Calculated properties

Task: estimate the LDA result for the sodium palladium hydride Na2PdH4 [No. 139] (remark: doubtful: it includes the strain energy of another functional's geometry).
Answer: formation energy -0.35 eV per atom

Task: estimate the r2SCAN result for TaAl5 intermetallic [No. 182].
Answer: formation energy -0.19 eV per atom

Task: estimate the PBEsol result for the niobium chromium silicide NbCrSi [No. 189].
Answer: formation energy -0.56 eV per atom

Task: estimate the PBE+U result for the europium hafnium sulfide EuHfS3 [No. 62].
Answer: formation energy -2.10 eV per atom